DFT results

Crystal & Space group & Theory & Result \\
\hline
Ga2CrMoO6 & C2/c & r²SCAN+U shifted to the HSE06 gap & n(589 nm) for E ⊥ bc 2.06; refractive index at 589 nm for light polarized along b 2.13; RI at 589 nm (along c) 2.15 \\
Rb$_{3}$KNa$_{2}$Bi$_{2}$ & #156 & r²SCAN+rVV10 shifted to the HSE06 gap & refractive index at 589 nm (E ⊥ c) 3.24; RI at 589 nm (along c) 3.21 \\
Os(NH$_{3}$)$_{4}$(NO)Cl$_{3}$ & #107 & r²SCAN+rVV10 shifted to the HSE06 gap & refractive index at 589 nm (E ⊥ c) 1.71; RI at 589 nm (along c) 2.22 \\
SrCa$_{2}$(PO$_{4}$)$_{2}$ & #166 & r²SCAN shifted to the HSE06 gap & refractive index at 589 nm (E ⊥ c) 1.72; RI at 589 nm (along c) 1.73 \\
MoSi2-type OsAl$_{2}$ & - & r²SCAN shifted to the HSE06 gap & refractive index at 589 nm (E ⊥ c) 4.20; RI at 589 nm (along c) 4.38 \\
Sr$_{2}$BN$_{2}$Br & #166 & r²SCAN shifted to the HSE06 gap & refractive index at 589 nm (E ⊥ c) 1.84; RI at 589 nm (along c) 1.97 \\
C$_{4}$H$_{13}$Cl$_{2}$N$_{5}$O$_{2}$ & #15 & r²SCAN+rVV10 shifted to the HSE06 gap & principal refractive index at 589 nm (20° from a) 1.53; refractive index at 589 nm for light polarized along b 1.75; principal refractive index at 589 nm (axis inclined 40° to c) 1.88 \\
Li$_{3}$MnV(P$_{2}$O$_{7}$)$_{2}$ & #1 & r²SCAN+U shifted to the HSE06 gap & principal refractive index at 589 nm (53° from a) 1.61; principal refractive index at 589 nm (axis inclined 44° to c) 1.64; principal refractive index at 589 nm (axis inclined 46° to c) 1.66 \\